{"compound": "Ga2BiBr", "space_group": "P-6m2", "method": "revPBE", "remark": "doubtful: it includes the strain energy of another functional's geometry", "ΔHf [eV atom⁻¹]": -0.14}
{"compound": "WReS2Se2", "system": "sheet", "method": "PBE", "ΔHf [eV atom⁻¹]": -0.44}
{"compound": "TiSnGe2O8", "space_group": "Cmmm", "method": "SevenNet-0 (machine-learned potential)", "ΔHf [eV atom⁻¹]": -1.98}
{"compound": "Mg2CdSnS4", "space_group": "Pmm2", "method": "MACE-MPA-0 (machine-learned potential)", "remark": "doubtful: it includes the strain energy of another functional's geometry", "ΔHf [eV atom⁻¹]": -0.61}
{"compound": "TaHf2Si3C6", "space_group": "P3m1", "method": "PBEsol", "ΔHf [eV atom⁻¹]": -0.07}
{"compound": "SnSi2O6", "space_group": "C222", "method": "PBEsol", "ΔHf [eV atom⁻¹]": -2.27}
{"compound": "Cs2LiBiBr6", "space_group": "P4/mmm", "method": "revPBE+D3(BJ)", "ΔHf [eV atom⁻¹]": -1.55}
{"compound": "In3Al3PAs5", "space_group": "P3m1", "method": "PBE+D3", "remark": "doubtful: it includes the strain energy of another functional's geometry", "ΔHf [eV atom⁻¹]": -0.34}
{"compound": "CaRuO3", "space_group": "I4/mcm", "method": "revTPSS", "remark": "doubtful: it includes the strain energy of another functional's geometry", "ΔHf [eV atom⁻¹]": -1.74}
{"compound": "InAlNSb", "space_group": "Cm", "method": "r²SCAN", "remark": "doubtful: it includes the strain energy of another functional's geometry", "ΔHf [eV atom⁻¹]": -0.24}
{"compound": "ordered Ta0.5Nb0.5C", "space_group": "P-6m2", "method": "PBEsol", "ΔHf [eV atom⁻¹]": -0.45}
{"compound": "RbNaO", "space_group": "P4/nmm", "method": "revPBE+D3(BJ)", "ΔHf [eV atom⁻¹]": -0.84}
{"compound": "PtPdGeSi", "space_group": "P21/m", "method": "optB88-vdW", "remark": "doubtful: it includes the strain energy of another functional's geometry", "ΔHf [eV atom⁻¹]": -0.42}
{"compound": "CaCu5-type LaCo5", "space_group": "P6/mmm", "method": "r²SCAN", "remark": "doubtful: it includes the strain energy of another functional's geometry", "ΔHf [eV atom⁻¹]": 0.02}
{"compound": "ordered Zr0.4Hf0.6N", "space_group": "I4/mmm", "method": "PET-OMat-S (machine-learned potential)", "ΔHf [eV atom⁻¹]": -1.81}
{"compound": "Al6MoO12", "space_group": "R-3", "method": "LDA", "remark": "doubtful: it includes the strain energy of another functional's geometry", "ΔHf [eV atom⁻¹]": -3.04}